Simulation summary

hexagonal MoP in P-6m2, dissolved Pd, rich limits from the elemental reference phases or the onset of spontaneous vacancy formation, neglecting secondary compound phases by RPBE on r²SCAN geometries (remark: not checked against measurements) => equilibrium E_a for interstitial diffusion from the ground-state site, Mo-rich 5.05 eV, equilibrium E_a for interstitial diffusion from the ground-state site, P-rich 6.31 eV
amorphous Ga-Zn-O with Ga:Zn = 1:2, Ga atom (bonded to 5 O; 3.47 Å from the defect) at an O vacancy (charge +2; the missing O was bonded to 4 Zn; nearest metals Zn at 2.4 Å, Zn at 2.5 Å, Zn at 2.7 Å, Zn at 2.8 Å and Zn at 3.2 Å) by DFT-r2SCAN (remark: not checked against measurements; a learned potential made the glass; without the cell's charged background, about 0.2 eV higher per unit of positive charge; with the core hole its sign may differ) => ΔE_B(Ga 1s, initial state) with respect to the pristine-film Ga average 0.33 eV, initial-state Ga 1s core-level shift (CLS) from the same atom's binding energy in the pristine structure 0.15 eV
AlN(0001), with three F for every four top Al atoms, surface Al atom (bonded to 3 N and F; 1.8 Å below the adsorbate-free surface's top heavy atom) beside reacted SiH2Cl2 (split into ClH2Si (on Al and F) and Cl (on Al)), coverage 1.00 per nm² by HSE06 ΔSCF on r²SCAN+rVV10 geometries (remark: its lab check passed, but had no case like this; the slab has an unscreened polarization field; the slab's own field lowers the top's lines by roughly 0.55 eV against the substrate's; its calibration, in a metal, may not carry over; other products may be lower) => binding energy E_b of the aluminum 2p3/2 level with respect to the vacuum level of the surface without adsorbates (calibrated to one measured line) 80.96 eV
diffusion of the interstitial F along the coherent interface of C54 TiSi2(001) with O-terminated α-quartz SiO2(0001), matched at 1:1 surface cells, rotated by 0.1°, SiO2 strained by -2.9% and -3.4%, with a the shortest axis and c the longest by DFT-r2SCAN (remark: this method missed its lab check; an idealized interface; some host atoms leave their sites in the lowest form) => lowest activation energy for migration along the boundary minus that in the bulk 1.35 eV, migration barrier in the easiest direction minus the bulk's, plus the segregation energy -2.39 eV
the reaction HCOOH* → HCOO* + H* on Mo(110) precovered with 2.3 (EtCp) per nm², 1.75 nm² cell by optB88-vdW//rev-vdW-DF2 (remark: the same calculation in rev-vdW-DF2 missed its lab check on clean surfaces' barriers) => activation energy from the adsorbed reactant 0.47 eV, reverse activation energy relative to the separately adsorbed products 1.69 eV
MgZnO2 (Pmc21) with H on 3.12% of the O sites (1.3×10²¹ cm⁻³), ordered alloy, periodic array of neutral dopants, site beside 2 Mg and 2 Zn, at the undoped r2SCAN lattice, site symmetry m, no spin-orbit coupling by LAK on r²SCAN geometries (remark: not checked against measurements; another form is close in energy, and other methods may prefer it) => electron–dopant coupling strength (RMS matrix element × cell volume, Δk = 0.74 Å⁻¹, 1.26 eV from the CB edge) 180 eV Å³
Ta2Si in I4/mcm, free-standing 0.48 nm diameter [110] nanowire, 10 atoms per repeat, as Ta6Si4 by RPBE on rescaled r²SCAN geometries => highest atom-resolved magnetic moment 0.21 μ_B, minimum local magnetic moment (negative if antiparallel to the largest) -0.14 μ_B, summed site magnetic moments Σm_i per 10-atom cell 0.20 μ_B
tetragonal WSi₂ in I4/mmm, Si interstitial by RPBE (remark: the same calculation in r2SCAN missed its lab check on diffusion in compounds; may not be converged with the cell's size) => sum of defect formation energy and basal-plane migration barrier, stoichiometric crystal at 300 °C 6.03 eV, Q∥c (formation plus migration), stoichiometric crystal at 300 °C 7.73 eV